First-principles data

Within r²SCAN+rVV10 shifted to the HSE06 gap, triclinic C<sub>16</sub>H<sub>20</sub>CoN<sub>14</sub> (space group P-1, triclinic) is found to have an onset of direct absorption at 1 per μm of 4.09 eV, a calculated onset above band gap of 0.44 eV, an onset of direct absorption at 10 per μm of 4.18 eV, a direct absorption at 589 nm of 0.00 per μm and an efficiency of an ideal solar cell 0.5 μm thick by direct absorption of 0.0 %.
monoclinic Y<sub>2</sub>MgIrO<sub>6</sub> (space group P2<sub>1</sub>/c, monoclinic) was studied in DFT (r2SCAN), where its gap slope with pressure equals -3.9 meV/GPa, its calculated gap slope with log volume equals 0.70 eV, its calculated least direct gap slope with log volume equals 0.55 eV, its log moment slope with log volume equals 0.26 and its hydrostatic bulk modulus equals 179 GPa.
Within DFT (r2SCAN), orthorhombic NiRuGaAl (space group Pmmm, orthorhombic) is found to have a reflectance (450 nm) of 44 %, a reflectance (550 nm) of 52 %, a reflectance (633 nm) of 57 % and a reflectance (650 nm) of 57 %.
Within r²SCAN+rVV10, monoclinic NbOBr<sub>2</sub>Cl (space group C2, monoclinic) is found to have an energy above hull of 1 meV/atom, a cohesive energy of 4.48 eV/atom and a density of 4.05 g/cm³.